bare GaAs(110), surface As atom (bonded to 3 Ga, and to Cl of the adsorbate; 0.4 Å below the adsorbate-free surface's top heavy atom) beside reacted Cl2 (split into Cl (on As) and Cl (on Ga)), coverage 0.74 per nm²
functional: r2SCAN on r2SCAN+rVV10 geometries
remark: other products may be lower
Q_Bader of As (ground state): -0.09 e
Bader charge on core-ionised As, counting the hole's positive charge: -0.19 e